[PBEsol] SrGe2O5 (P-1), neutral Ge vacancy (site 3 of 3), 48-atom cell: cell spin magnetic moment = 2 μ_B, largest on-site spin moment = 0.548 μ_B
[PBEsol+D3(BJ)] Rb₃AuI₂ (I4/mmm, tetragonal), neutral Va_{Rb} (next to 1 Au and 5 I), 30-atom cell: cell spin magnetic moment = 0.997 μ_B, largest on-site spin moment = 0.333 μ_B